DFT results

| formula | case | functional | remark | result |
|---|---|---|---|---|
| carbon-doped GaAlAs2 (P-4m2) with [C_Ga] = 1.4×10²¹ cm⁻³ (12.5% of that sublattice) | ordered alloy, periodic array of neutral dopants, at the undoped r2SCAN lattice, no spin-orbit coupling | LAK on r²SCAN geometries | not checked against measurements; its carriers are neither clearly free nor bound | energy of the conduction valley at Γ relative to the band edge (undoped host) 0.142 eV; energy of the conduction valley at 0.94 of the way from Γ to M relative to the band edge (undoped host) 0.247 eV |
| Ge (Fd-3m) with S on 0.781% of the Ge sites (3.4×10²⁰ cm⁻³) | periodic array of neutral dopants, at the undoped r2SCAN lattice, no spin-orbit coupling, conduction band edge taken at L | TASK on r²SCAN geometries | not checked against measurements; its carriers are neither clearly free nor bound | energy of the conduction valley at Γ relative to the band edge (undoped host) -0.077 eV; change on doping in the energy of the conduction valley at Γ relative to the band edge -0.018 eV; energy of the conduction valley at 0.81 of the way from Γ to X relative to the band edge (undoped host) 0.439 eV; change on doping in the energy of the conduction valley at 0.81 of the way from Γ to X relative to the band edge 0.112 eV |